{"formula": "LaOs2 on ZnO(000-1)", "xc": "DFT-r2SCAN", "interface energy [J/m²]": -3.33}
{"formula": "VB2/AlN(10-10) Schottky junction", "xc": "DFT-r2SCAN", "interface energy [J/m²]": 2.85}
{"formula": "GdB2 on Si(111)", "xc": "DFT-r2SCAN", "interface energy [J/m²]": 0.57}
{"formula": "Ti3Pd5/ZnTe(001) Schottky junction", "xc": "DFT-r2SCAN", "interface energy [J/m²]": 0.52}
{"formula": "Lu3Si5/c-BN(110) Schottky junction", "xc": "DFT-r2SCAN", "interface energy [J/m²]": 2.81}
{"formula": "CoAl/Si(110) Schottky junction", "xc": "DFT-r2SCAN", "interface energy [J/m²]": 0.74}
{"formula": "TiN/AlN(10-10) Schottky junction", "xc": "DFT-r2SCAN", "interface energy [J/m²]": 2.04}
{"formula": "TiSi/SiGe(110) Schottky junction", "xc": "DFT-r2SCAN", "interface energy [J/m²]": 1.53}
{"formula": "ScIn3/diamond(110) Schottky junction", "xc": "DFT-r2SCAN", "interface energy [J/m²]": 3.76}
{"formula": "Ta/c-BN(110) Schottky junction", "xc": "DFT-r2SCAN", "interface energy [J/m²]": 2.79}
{"formula": "ScGe/c-BN(001) Schottky junction", "xc": "DFT-r2SCAN", "interface energy [J/m²]": 1.60}
{"formula": "Sc3RuC4/BeTe(110) Schottky junction", "xc": "DFT-r2SCAN", "interface energy [J/m²]": -0.49}
{"formula": "Pd2Ge/Ga2AsP(110) Schottky junction", "xc": "DFT-r2SCAN", "interface energy [J/m²]": 1.11}
{"formula": "YPd3/GaAs(001) Schottky junction", "xc": "DFT-r2SCAN", "interface energy [J/m²]": 0.24}
{"formula": "La/AlGaSb2(110) Schottky junction", "xc": "DFT-r2SCAN", "interface energy [J/m²]": -2.99}
{"formula": "Lu3Si5/Si(111) Schottky junction, with segregated Cl", "xc": "DFT-r2SCAN", "interface energy [J/m²]": -0.05}
{"formula": "Ni/CdTe(110) Schottky junction", "xc": "DFT-r2SCAN", "interface energy [J/m²]": 1.40}
{"formula": "YRh/AlP(001) Schottky junction", "xc": "DFT-r2SCAN", "interface energy [J/m²]": -0.11}
{"formula": "Nb5Si3 on Si(001), with segregated Sc", "xc": "DFT-r2SCAN", "interface energy [J/m²]": 1.08}
{"formula": "TaB on Ge(001)", "xc": "DFT-r2SCAN", "interface energy [J/m²]": 1.93}
{"formula": "Zr5Si3 on Si(110), with segregated Sr", "xc": "DFT-r2SCAN", "interface energy [J/m²]": 0.75}
{"formula": "Ti2N/SiGe(110) Schottky junction", "xc": "DFT-r2SCAN", "interface energy [J/m²]": 1.12}
{"formula": "Y2C/GaN(000-1) Schottky junction", "xc": "DFT-r2SCAN", "interface energy [J/m²]": -1.35}
{"formula": "NbIr3 on AlGaN2(000-1)", "xc": "DFT-r2SCAN", "interface energy [J/m²]": 2.10}
{"formula": "Pt2Ga3 on c-BN(110)", "xc": "DFT-r2SCAN", "interface energy [J/m²]": 3.73}
{"formula": "HfGa2/GaN(000-1) Schottky junction", "xc": "DFT-r2SCAN", "interface energy [J/m²]": 0.92}
{"formula": "LuSi on SiGe(110)", "xc": "DFT-r2SCAN", "interface energy [J/m²]": 0.88}
{"formula": "Ta3Sn/AlN(0001) Schottky junction", "xc": "DFT-r2SCAN", "interface energy [J/m²]": 2.19}
{"formula": "HfMo2/AlN(000-1) Schottky junction", "xc": "DFT-r2SCAN", "interface energy [J/m²]": 1.73}
{"formula": "LaPb3/ZnO(10-10) Schottky junction", "xc": "DFT-r2SCAN", "interface energy [J/m²]": -1.48}
{"formula": "Sb/ZnO(000-1) Schottky junction", "xc": "DFT-r2SCAN", "interface energy [J/m²]": 1.11}
{"formula": "Ni3Sn4/4H-SiC(000-1) Schottky junction", "xc": "DFT-r2SCAN", "interface energy [J/m²]": 1.57}